Computed values

CuNbO3 (Cmcm, no. 63) | DFT-HSE06 | total magnetic moment per atom: 0.00 μB/atom
Lu3Zr4N8 (C2/m) | DFT-r2SCAN | total magnetic moment per atom: 0.00 μB/atom
Y2AsTe (R-3m) | r²SCAN+rVV10 | total magnetic moment per atom: 0.00 μB/atom
Ba6Cl2O12Ru3 (P-3m1, no. 164) | DFT-r2SCAN | total magnetic moment per atom: 0.00 μB/atom
As4MgSn2Zn (I-4, no. 82) | r²SCAN+rVV10 | total magnetic moment per atom: 0.00 μB/atom
Ge15O48RuSn8 (P1, no. 1) | DFT-r2SCAN | total magnetic moment per atom: 0.00 μB/atom
Cu2SnY2 (P4/mbm, no. 127) | DFT-r2SCAN | total magnetic moment per atom: 0.00 μB/atom
CuAlSeS (I212121) | r²SCANh | total magnetic moment per atom: 0.00 μB/atom
MgAu2Ga (P63/mmc) | DFT-r2SCAN | total magnetic moment per atom: 0.00 μB/atom
Ba3Ir2LaO9 (P63/mmc, no. 194) | DFT-PBEsol | total magnetic moment per atom: 0.00 μB/atom
In4Sb3Se (I-42m) | r²SCAN+rVV10 | total magnetic moment per atom: 0.00 μB/atom
rhombohedral barium cyanamide | DFT-r2SCAN | total magnetic moment per atom: 0.00 μB/atom
Mn6N (C2/m) | DFT-r2SCAN | total magnetic moment per atom: 0.00 μB/atom
Sn3Te (P4/mmm, no. 123) | r²SCAN+rVV10 | total magnetic moment per atom: 0.00 μB/atom
CaHf3N4 (Cmmm, no. 65) | DFT-r2SCAN | total magnetic moment per atom: 0.00 μB/atom
Ag4Te4Zr (P2/m, no. 10) | r²SCAN+rVV10 | total magnetic moment per atom: 0.00 μB/atom
wurtzite magnesium telluride | DFT-r2SCAN | total magnetic moment per atom: 0.00 μB/atom
O16Sn7Ta (C2, no. 5) | r²SCANh | total magnetic moment per atom: 0.00 μB/atom
B3NbRu (Cmcm, no. 63) | DFT-r2SCAN (remark: the magnetic order is undecided) | total magnetic moment per atom: 0.00 μB/atom
NaGdTi2O6 (Pmn21) | r²SCAN+U (remark: the magnetic order is undecided) | total magnetic moment per atom: 0.70 μB/atom
FeP15Tb16 (Im-3m, no. 229) | DFT-r2SCAN (remark: 4f moments left out; the magnetic order is undecided) | total magnetic moment per atom: 0.09 μB/atom
Mg3NiO4 (Pm-3m, no. 221) | DFT-HSE06 | total magnetic moment per atom: 0.00 μB/atom
Ca2Ga5Rh3 (Ibam, no. 72) | DFT-r2SCAN | total magnetic moment per atom: 0.00 μB/atom
B2BaSe6 (Cmce, no. 64) | r²SCAN+rVV10 | total magnetic moment per atom: 0.00 μB/atom
CuPd5Se8 (C2/m, no. 12) | DFT-r2SCAN | total magnetic moment per atom: 0.00 μB/atom
FeCo6Ga5 (Cmmm) | DFT-r2SCAN | total magnetic moment per atom: 0.00 μB/atom
LTO La2NiO4 | DFT-HSE06 | total magnetic moment per atom: 0.00 μB/atom
Ni8AlB15O32 (P1) | r²SCAN+U | total magnetic moment per atom: 0.00 μB/atom
Br32Ga8Ge3Sb (C2/m, no. 12) | rev-vdW-DF2 (remark: the magnetic order is undecided) | total magnetic moment per atom: 0.02 μB/atom
BaSn3S4 (Cm) | r²SCAN+rVV10 | total magnetic moment per atom: 0.00 μB/atom
Al4As4CdS (Pmn21, no. 31) | DFT-HSE06 | total magnetic moment per atom: 0.00 μB/atom
CdI5Rb3 (I4/mcm, no. 140) | HSEsol | total magnetic moment per atom: 0.00 μB/atom